{"compound": "amorphous InGaZnO4", "system": "O atom (neighbours Ga at 1.85 Å (which has 4 O), Zn at 1.95 Å (4 O), Zn at 2.09 Å (4 O); H at 1.96 Å; 1.96 Å from the defect) at interstitial H (charge 0; as H on metal; nearest metals Zn at 1.7 Å, Ga at 2.4 Å, In at 2.7 Å, Zn at 2.8 Å and Ga at 2.9 Å)", "method": "LAK on r2SCAN geometries", "remark": "a learned potential made the glass; the structure isn't a minimum in HSE06; this form is never the stable one in HSE06", "Fermi contact coupling A_iso of ¹⁷O [MHz]": -73.0, "¹⁷O hyperfine principal value (smallest in magnitude) [MHz]": -49.0, "intermediate-magnitude principal value of the ¹⁷O hyperfine tensor [MHz]": -49.0, "¹⁷O HFC tensor principal value of greatest magnitude [MHz]": -122}